{"formula": "Cs3SbTe3", "sg": "R3m", "xc": "DFT (PBEsol)", "elastic Debye temperature [K]": 108.1}
{"formula": "Na3Sr3AsSb2", "sg": "P-62m", "case": "lattice fixed to that of Na3Ba3AsSb2", "xc": "DFT (PBEsol)", "calculated smallest direct gap [eV]": 0.718}
{"formula": "Cs2NaCaF6", "sg": "Fm-3m", "case": "at 6 gigapascals", "xc": "DFT (PBEsol)", "density of states within about 0.2 eV of the Fermi level [states/eV per atom]": 1.758}
{"formula": "Cu2InGa", "sg": "P4/mmm", "case": "lattice fixed to that of Ir2InGa", "xc": "optPBE-vdW", "remark": "without LO-TO splitting", "highest zone-center phonon [cm⁻¹]": 156}
{"formula": "Y2PdAg", "sg": "P4/mmm", "xc": "MS1", "volume [Å³ per atom]": 22.7}
{"formula": "ScZrMo4", "sg": "F-43m", "xc": "PET-MAD-S 1.6 (machine-learned potential)", "shear modulus (Hill average) [GPa]": 63.14, "Young's modulus (Hill average) [GPa]": 164.9, "elastic constant C11 [GPa]": 223.0, "elastic constant C12 [GPa]": 100.8, "elastic constant C44 [GPa]": 64.53, "Poisson's ratio (Hill average)": 0.306}
{"formula": "Sc3Sb2", "sg": "R-3m", "xc": "HSE06 hybrid DFT", "volume [Å³ per atom]": 25.7}
{"formula": "LaZnAl", "sg": "P-6m2", "xc": "HSE06 hybrid DFT", "density of states within about 0.2 eV of the Fermi level [states/eV per atom]": 0.650, "mean Fermi velocity [10⁵ m/s]": 4.471}